Calculated properties

AlMoV$_2$ (P4$_2$/mmc, No. 131) was studied in MS1, where its formation energy per atom equals -0.2 eV/atom.